First-principles data

Calculations on Cd2Hg2SeTe3 in Cm with DFT-PBE yield a mixing enthalpy with respect to Cm Cd$_{4}$SeTe$_{3}$ and Cm Hg$_{4}$SeTe$_{3}$ of 2.992 meV per atom.